DFT results

Ga7ReB8F32 [P1] by HSEsol (remark: the magnetic order is undecided) -> magnetic moment per atom 0.1 μ_B/atom